| crystal | space group | system | functional | ρ0λ along c [10⁻¹⁶ Ω m²] |
|---|---|---|---|---|
| LaAg2Al2 | I4/mmm | on the lattice of LaAg2Sn2 | r2SCAN | 11.91 |